Computed values

Calculations on Cs3B6H12Se4Br (No. 186) with r²SCAN+SOC yield a spin splitting ΔEVB of 0.00 meV and a conduction-band spin splitting of 4 meV.

With r²SCAN+SOC, we obtain for C11H15Cl6NO3 (P21) a spin splitting ΔEVB of 0.00 meV and a conduction-band spin splitting of 2 meV.